First-principles data

With r²SCAN, we obtain for a V$_\text{Mg}$[0] center in ZnCdMgSe$_3$ (space group #156) (54-atom simulation cell) (remark: doubtful: the moment doesn't fit the electron count, so bands are partly filled on this k-mesh) a calculated largest energy gap near the Fermi level of 1.494 eV and a calculated HOMO-LUMO gap of 0.000 eV.
With SCAN, we obtain for the Cs$_2$SiH$_6$(110) surface (space group #225) (t$_{film}$ = 11.8 Å) (remark: doubtful: it includes the strain energy of another functional's geometry) a surface energy per unit area of 0.2 J/m^2.
With BEEF-vdW, we obtain for the In$_5$P$_2$Sb$_3$(010) surface (space group #71) (t$_{film}$ = 5.8 Å) (remark: doubtful: it includes the strain energy of another functional's geometry) a surface energy per unit area of 0.3 J/m^2.
With SG4, we obtain for a Sn$_\text{Mg}$[0] center (next to 1 Ga, 10 Mg and 1 Sn) in SnGaMg$_{14}$ (space group #187) (pure-element reservoirs, 32-atom supercell) (remark: doubtful: it includes the strain energy of another functional's geometry) an E$_{form}$ of -0.4 eV.